1. CoPd (space group R-3m), +1.5% biaxial strain in the (10-10) plane: PBE volume 13.6 Å³/atom